Q: What does OFR2 give for SrMgCu₁₀ (Pmmm, no. 47)?
A: The N(E) within ~0.4 eV of E_F is 0.335 states/eV per atom.